Computed values

triclinic C<sub>16</sub>H<sub>16</sub>N<sub>2</sub>O<sub>5</sub>S (P-1, no. 2) by r²SCAN+rVV10 => electrons per atom (filled shells, C 2p) 2.7, band centre from the valence band top (filled shells, C 2p) -5.05 eV, electrons per atom (filled shells, H 1s) 0.7, band centre from the valence band top (filled shells, H 1s) -6.00 eV, electrons per atom (filled shells, O 2p) 4.6, band centre from the valence band top (filled shells, O 2p) -3.90 eV
monoclinic Ag4 La5 (C2/m, no. 12) by r2SCAN meta-GGA => electrons per atom (filled shells, La 5d) 2.2, band centre from the Fermi level (filled shells, La 5d) -1.29 eV, electrons per atom (filled shells, La 4f) 0.1, band centre from the Fermi level (filled shells, La 4f) -1.35 eV, electrons per atom (filled shells, Ag 4d) 9.7, band centre from the Fermi level (filled shells, Ag 4d) -5.26 eV
cubic Co1 La1 Y3 (Pm-3m, no. 221) by r2SCAN meta-GGA => electrons per atom (filled shells, Co 3d) 8.0, band centre from the Fermi level (filled shells, Co 3d) -1.91 eV
Tl3Mn2ScSe6 (C2/m) by r2SCAN meta-GGA => electrons per atom (filled shells, Tl 6s) 1.8, band centre from the Fermi level (filled shells, Tl 6s) -4.94 eV, electrons per atom (filled shells, Tl 6p) 1.0, electrons per atom (filled shells, Mn 3d) 5.3, band centre from the Fermi level (filled shells, Mn 3d) -3.33 eV, electrons per atom (filled shells, Sc 3d) 1.6
orthorhombic Ir2 Mg2 Ti1 (Cmmm, no. 65) by r2SCAN meta-GGA => electrons per atom (filled shells, Ti 3d) 2.8, band centre from the Fermi level (filled shells, Ti 3d) -3.16 eV, electrons per atom (filled shells, Ir 5d) 8.3, band centre from the Fermi level (filled shells, Ir 5d) -3.12 eV
orthorhombic Mn1 O8 Sb1 Ti2 (Cmmm, no. 65) by r²SCAN+U => electrons per atom (filled shells, Sb 5p) 1.0, band centre from the valence band top (filled shells, Sb 5p) -5.88 eV, electrons per atom (filled shells, O 2p) 5.0, band centre from the valence band top (filled shells, O 2p) -3.60 eV
tetragonal Ni2 O5 Tl2 (P4/mmm, no. 123) by r²SCAN+U => electrons per atom (filled shells, Tl 6s) 1.2, band centre from the Fermi level (filled shells, Tl 6s) -4.58 eV, electrons per atom (filled shells, Tl 6p) 0.7, band centre from the Fermi level (filled shells, Tl 6p) -3.65 eV, electrons per atom (filled shells, Ni 3d) 8.1, band centre from the Fermi level (filled shells, Ni 3d) -3.47 eV
monoclinic As1 Ba6 Br3 Te2 (C2/m, no. 12) by r²SCAN+rVV10 => electrons per atom (filled shells, Te 5s) 1.8, band centre from the Fermi level (filled shells, Te 5s) -11.79 eV, electrons per atom (filled shells, Te 5p) 5.4, band centre from the Fermi level (filled shells, Te 5p) -3.58 eV, electrons per atom (filled shells, Br 4p) 5.8, band centre from the Fermi level (filled shells, Br 4p) -6.15 eV
tetragonal Ir1 La2 Mn3 Si4 (P-4m2, no. 115) by r2SCAN meta-GGA => electrons per atom (filled shells, Ir 5d) 8.1, band centre from the Fermi level (filled shells, Ir 5d) -3.47 eV, electrons per atom (filled shells, Si 3p) 3.1, band centre from the Fermi level (filled shells, Si 3p) -3.46 eV
tetragonal B2 Ge1 Nb5 (I4/mcm, no. 140) by r2SCAN meta-GGA => electrons per atom (filled shells, B 2p) 2.5, band centre from the Fermi level (filled shells, B 2p) -3.10 eV
C4H5N3S (P-1) by r²SCAN+rVV10 => electrons per atom (filled shells, C 2p) 2.5, band centre from the valence band top (filled shells, C 2p) -5.10 eV, electrons per atom (filled shells, H 1s) 0.7, band centre from the valence band top (filled shells, H 1s) -5.81 eV, electrons per atom (filled shells, N 2p) 3.7, band centre from the valence band top (filled shells, N 2p) -3.82 eV
orthorhombic Sc9 Te2 (Cmc2<sub>1</sub>, no. 36) by r2SCAN meta-GGA => electrons per atom (filled shells, Sc 3d) 1.9, band centre from the Fermi level (filled shells, Sc 3d) -0.95 eV, electrons per atom (filled shells, Te 5s) 1.7, band centre from the Fermi level (filled shells, Te 5s) -12.77 eV, electrons per atom (filled shells, Te 5p) 4.6, band centre from the Fermi level (filled shells, Te 5p) -4.59 eV
tetragonal K<sub>2</sub>CdZr(C<sub>2</sub>O<sub>4</sub>)<sub>4</sub>·8H<sub>2</sub>O (I-4, no. 82) by r²SCAN+rVV10 => electrons per atom (filled shells, K 3p) 6.0, band centre from the valence band top (filled shells, K 3p) -10.32 eV, electrons per atom (filled shells, Cd 4d) 10, band centre from the valence band top (filled shells, Cd 4d) -5.59 eV, electrons per atom (filled shells, Zr 4d) 1.7, band centre from the valence band top (filled shells, Zr 4d) -4.38 eV
tetragonal Co1 Si3 Sm1 (I4mm, no. 107) by r2SCAN meta-GGA => electrons per atom (filled shells, Sm 5d) 2.4, band centre from the Fermi level (filled shells, Sm 5d) -3.57 eV, electrons per atom (filled shells, Co 3d) 8.1, band centre from the Fermi level (filled shells, Co 3d) -2.30 eV, electrons per atom (filled shells, Si 3p) 2.7, band centre from the Fermi level (filled shells, Si 3p) -4.13 eV
Ba2Mn2S5 (P4/mmm) by r2SCAN meta-GGA => electrons per atom (filled shells, Ba 5p) 6.0, band centre from the Fermi level (filled shells, Ba 5p) -12.49 eV, electrons per atom (filled shells, Mn 3d) 5.3, band centre from the Fermi level (filled shells, Mn 3d) -3.35 eV, electrons per atom (filled shells, S 3p) 5.1, band centre from the Fermi level (filled shells, S 3p) -2.51 eV
monoclinic (NH<sub>4</sub>)<sub>2</sub>Cu(PO<sub>3</sub>F)<sub>2</sub>·2H<sub>2</sub>O (C2/m, no. 12) by r²SCAN+U+rVV10 => electrons per atom (filled shells, N 2p) 4.2, band centre from the valence band top (filled shells, N 2p) -7.56 eV, electrons per atom (filled shells, H 1s) 0.4, band centre from the valence band top (filled shells, H 1s) -7.64 eV, electrons per atom (filled shells, Cu 3d) 9.1, band centre from the valence band top (filled shells, Cu 3d) -3.16 eV
triclinic Br8 Cs1 Pb2 V1 (P-1, no. 2) by r²SCAN+U+rVV10 => electrons per atom (filled shells, Cs 5p) 6.0, band centre from the valence band top (filled shells, Cs 5p) -6.90 eV, electrons per atom (filled shells, Pb 6s) 2.0, band centre from the valence band top (filled shells, Pb 6s) -6.57 eV, electrons per atom (filled shells, Pb 6p) 1.4, electrons per atom (filled shells, V 3d) 3.5
tetragonal Fe1 Mg1 Mn1 O4 (P4<sub>1</sub>22, no. 91) by r²SCAN+U => electrons per atom (filled shells, Mn 3d) 4.9, band centre from the valence band top (filled shells, Mn 3d) -4.04 eV, electrons per atom (filled shells, Fe 3d) 5.6, band centre from the valence band top (filled shells, Fe 3d) -6.59 eV, electrons per atom (filled shells, O 2p) 5.2, band centre from the valence band top (filled shells, O 2p) -3.82 eV
trigonal In1 O6 Te1 Y1 (P-31c, no. 163) by r2SCAN meta-GGA => electrons per atom (filled shells, Y 4d) 1.0, band centre from the valence band top (filled shells, Y 4d) -2.65 eV, electrons per atom (filled shells, In 5s) 0.5, band centre from the valence band top (filled shells, In 5s) -4.65 eV, electrons per atom (filled shells, In 5p) 0.7, band centre from the valence band top (filled shells, In 5p) -2.99 eV
monoclinic Co2 La3 Zn4 (C2/m, no. 12) by r2SCAN meta-GGA => electrons per atom (filled shells, Zn 3d) 9.9, band centre from the Fermi level (filled shells, Zn 3d) -7.34 eV
orthorhombic Cu9 Ga2 Sc3 (Immm, no. 71) by r2SCAN meta-GGA => electrons per atom (filled shells, Ga 4p) 2.9, band centre from the Fermi level (filled shells, Ga 4p) -3.40 eV
orthorhombic Ge2 Ni4 Si2 Zr3 (Immm, no. 71) by r2SCAN meta-GGA => electrons per atom (filled shells, Ge 4p) 3.1, band centre from the Fermi level (filled shells, Ge 4p) -3.66 eV, electrons per atom (filled shells, Si 3p) 3.2, band centre from the Fermi level (filled shells, Si 3p) -4.15 eV
tetragonal Cr1 O6 Pt1 Ti1 (P4<sub>2</sub>nm, no. 102) by r2SCAN meta-GGA => electrons per atom (filled shells, Pt 5d) 7.5, band centre from the Fermi level (filled shells, Pt 5d) -4.47 eV, electrons per atom (filled shells, Cr 3d) 4.0, band centre from the Fermi level (filled shells, Cr 3d) -3.26 eV, electrons per atom (filled shells, Ti 3d) 1.9, band centre from the Fermi level (filled shells, Ti 3d) -4.48 eV
triclinic In1 P3 Rb6 (P1, no. 1) by r²SCAN+rVV10 => electrons per atom (filled shells, Rb 4p) 6.0, band centre from the valence band top (filled shells, Rb 4p) -11.93 eV, electrons per atom (filled shells, In 5s) 1.1, band centre from the valence band top (filled shells, In 5s) -5.33 eV, electrons per atom (filled shells, In 5p) 1.9, electrons per atom (filled shells, P 3p) 4.5
triclinic C<sub>12</sub>H<sub>17</sub>BrO<sub>2</sub> (P-1, no. 2) by r²SCAN+rVV10 => electrons per atom (filled shells, Br 4p) 5.1, band centre from the valence band top (filled shells, Br 4p) -2.07 eV
tetragonal Ge1 La5 Te4 (I4/m, no. 87) by r²SCAN+rVV10 => electrons per atom (filled shells, La 5d) 2.1, electrons per atom (filled shells, La 4f) 0.2, band centre from the Fermi level (filled shells, La 4f) -2.05 eV, electrons per atom (filled shells, Ge 4s) 1.4, band centre from the Fermi level (filled shells, Ge 4s) -7.84 eV, electrons per atom (filled shells, Ge 4p) 3.0
LaIr6Sn4 (P-6m2) by r2SCAN meta-GGA => electrons per atom (filled shells, Sn 5s) 1.3, band centre from the Fermi level (filled shells, Sn 5s) -8.49 eV, electrons per atom (filled shells, Sn 5p) 2.6, band centre from the Fermi level (filled shells, Sn 5p) -4.16 eV
triclinic C<sub>12</sub>H<sub>10</sub>CuIN<sub>4</sub> (P-1, no. 2) by r²SCAN+rVV10 => electrons per atom (filled shells, H 1s) 0.7, band centre from the valence band top (filled shells, H 1s) -7.69 eV, electrons per atom (filled shells, I 5p) 5.7, band centre from the valence band top (filled shells, I 5p) -1.76 eV
monoclinic As4 K4 Sr2 Ti1 (Cc, no. 9) by r²SCAN+rVV10 => electrons per atom (filled shells, K 3p) 6.0, band centre from the valence band top (filled shells, K 3p) -14.24 eV, electrons per atom (filled shells, Ti 3d) 2.7, band centre from the valence band top (filled shells, Ti 3d) -1.10 eV, electrons per atom (filled shells, As 4s) 1.7, band centre from the valence band top (filled shells, As 4s) -9.08 eV
Ba3Sn2N2 (P21/m) by r²SCAN+rVV10 => electrons per atom (filled shells, Ba 5p) 5.9, band centre from the Fermi level (filled shells, Ba 5p) -13.11 eV, electrons per atom (filled shells, Sn 5s) 1.5, band centre from the Fermi level (filled shells, Sn 5s) -6.69 eV, electrons per atom (filled shells, Sn 5p) 2.7, band centre from the Fermi level (filled shells, Sn 5p) -1.84 eV
monoclinic Pt(NH<sub>3</sub>)<sub>2</sub>(OH)Cl·H<sub>2</sub>O (P2<sub>1</sub>/c, no. 14) by r²SCAN+rVV10 => electrons per atom (filled shells, N 2p) 4.2, band centre from the valence band top (filled shells, N 2p) -6.85 eV, electrons per atom (filled shells, H 1s) 0.4, band centre from the valence band top (filled shells, H 1s) -7.67 eV, electrons per atom (filled shells, Pt 5d) 8.5, band centre from the valence band top (filled shells, Pt 5d) -1.61 eV
orthorhombic Ir5 Sr1 Zn7 (Imm2, no. 44) by r2SCAN meta-GGA => electrons per atom (filled shells, Ir 5d) 8.4, band centre from the Fermi level (filled shells, Ir 5d) -2.74 eV, electrons per atom (filled shells, Zn 3d) 10, band centre from the Fermi level (filled shells, Zn 3d) -7.37 eV